Calculated properties

Q: What does DFT (r2SCAN) give for Ca2Rh4Ge3Sb [P-4m2]?
A: The minimum Rh–Ge interatomic distance is 2.45 Å, the minimum Rh–Sb interatomic distance is 2.56 Å and the minimum Ca–Rh interatomic distance is 3.26 Å.

Task: estimate the DFT (r2SCAN) result for Sr13Si14O [C2/m].
Answer: Si–Si nearest-neighbor distance 2.37 Å, minimum Sr–O interatomic distance 2.41 Å and minimum Sr–Si interatomic distance 3.23 Å

Task: estimate the DFT (r2SCAN) result for NbRhIrPt [Pmmm].
Answer: minimum Nb–Ir interatomic distance 2.75 Å and minimum Rh–Pt interatomic distance 2.75 Å

Q: What does r2SCAN+U give for TiFeLaBaO6 [F-43m]?
A: The minimum Ti–O interatomic distance is 1.96 Å, the minimum Fe–O interatomic distance is 2.01 Å, the minimum Ba–O interatomic distance is 2.80 Å and the minimum La–O interatomic distance is 2.80 Å.

Task: estimate the r2SCAN+rVV10 result for Rh2CoTe6 [C2/m].
Answer: minimum Co–Te interatomic distance 2.54 Å and minimum Rh–Te interatomic distance 2.64 Å

Q: What does r2SCAN+rVV10 give for UPb2Ag2S6 [C2/m]?
A: The minimum Ag–S interatomic distance is 2.48 Å, the minimum U–S interatomic distance is 2.55 Å and the minimum Pb–S interatomic distance is 2.85 Å.

Q: What does r2SCAN+U give for Ca2NpO5 [C2/c]?
A: The minimum Np–O interatomic distance is 1.99 Å and the minimum Ca–O interatomic distance is 2.26 Å.

Task: estimate the DFT (r2SCAN) result for Ir4Zr2MgY [R-3m].
Answer: minimum Zr–Ir interatomic distance 2.73 Å, minimum Mg–Ir interatomic distance 2.80 Å and minimum Y–Ir interatomic distance 2.86 Å

Q: What does DFT (r2SCAN) give for Cu6PtPd3 [P2_1/m]?
A: The Cu–Cu nearest-neighbor distance is 2.50 Å, the minimum Pd–Cu interatomic distance is 2.52 Å and the minimum Pt–Cu interatomic distance is 2.53 Å.

Q: What does DFT (r2SCAN) give for Mg5Ga2Al [P63/mmc]?
A: The minimum Ga–Al interatomic distance is 2.57 Å, the minimum Mg–Al interatomic distance is 2.72 Å and the minimum Mg–Ga interatomic distance is 2.76 Å.

Q: What does r2SCAN+rVV10 give for BiHgBa2P [P2_1/m]?
A: The minimum Hg–P interatomic distance is 2.47 Å, the minimum Hg–Bi interatomic distance is 2.92 Å and the minimum Ba–P interatomic distance is 3.04 Å.

Task: estimate the r2SCAN+rVV10 result for BiLi2Cs4Sb [P-6m2].
Answer: minimum Li–Bi interatomic distance 3.16 Å, minimum Li–Sb interatomic distance 3.16 Å, minimum Cs–Sb interatomic distance 3.79 Å and minimum Cs–Bi interatomic distance 3.82 Å

Q: What does DFT (r2SCAN) give for Ga9Pt2Ca3 [Immm]?
A: The minimum Pt–Ga interatomic distance is 2.54 Å, the Ga–Ga nearest-neighbor distance is 2.60 Å and the minimum Ca–Ga interatomic distance is 3.09 Å.

Task: estimate the r2SCAN+U result for MoNaP2O7 [P2_1/c].
Answer: minimum P–O interatomic distance 1.50 Å, minimum Mo–O interatomic distance 2.06 Å and minimum Na–O interatomic distance 2.42 Å

Q: What does r2SCAN+rVV10 give for PuPa3K3Se8 [R-3m]?
A: The minimum Pa–Se interatomic distance is 2.89 Å, the minimum Pu–Se interatomic distance is 2.95 Å and the minimum K–Se interatomic distance is 3.27 Å.

Q: What does r2SCAN+U give for Cu2CaSr2O4Cl2 [I4/mmm]?
A: The minimum Cu–O interatomic distance is 1.96 Å, the minimum Ca–O interatomic distance is 2.50 Å, the minimum Sr–O interatomic distance is 2.59 Å and the minimum Cu–Cl interatomic distance is 2.96 Å.

Q: What does DFT (r2SCAN) give for V5Ge [Cmmm]?
A: The V–V nearest-neighbor distance is 2.53 Å and the minimum V–Ge interatomic distance is 2.61 Å.

Q: What does DFT (r2SCAN) give for perovskite-type Rh3GdB?
A: The minimum Rh–B interatomic distance is 2.10 Å and the minimum Gd–Rh interatomic distance is 2.96 Å.

Q: What does DFT (r2SCAN) give for InZn4Sr5 [P4/mmm]?
A: The minimum Sr–Zn interatomic distance is 3.36 Å and the minimum Sr–In interatomic distance is 3.49 Å.

Task: estimate the DFT (r2SCAN) result for Pd4YAs2 [P4_2/mnm].
Answer: minimum Pd–As interatomic distance 2.53 Å and minimum Y–As interatomic distance 3.03 Å

Q: What does DFT (r2SCAN) give for IrRhNb2 [P4/mmm]?
A: The minimum Nb–Ir interatomic distance is 2.79 Å and the minimum Nb–Rh interatomic distance is 2.79 Å.

Q: What does DFT (r2SCAN) give for ZnHfMg14 [P-6m2]?
A: The minimum Mg–Zn interatomic distance is 3.04 Å, the Mg–Mg nearest-neighbor distance is 3.06 Å and the minimum Mg–Hf interatomic distance is 3.11 Å.

Q: What does DFT (r2SCAN) give for Pa2GeAs3 [P-4m2]?
A: The minimum Ge–As interatomic distance is 2.82 Å and the minimum Pa–As interatomic distance is 2.89 Å.

Task: estimate the r2SCAN+rVV10 result for C20H23N3O6S2 [P1].
Answer: minimum C–S interatomic distance 1.74 Å